BEEF-vdW gives the (001) surface of SnTi$_{2}$ [Cmcm, orthorhombic] (6.6-Å-thick slab) a workfunction of 4.28 eV.

DFT-r2SCAN gives a (110) slab of GdHg (roughly 13 angstroms thick) a workfunction of 3.42 eV.

DFT-HSE06 gives the (100) surface of IrCu [C2/m] (17.1 Å film) a workfunction of 4.94 eV.

DFT-PBEsol predicts that the (100) surface of Ga$_{3}$IrLa [I4mm, tetragonal] (4.3-Å-thick slab) has a workfunction of 3.81 eV.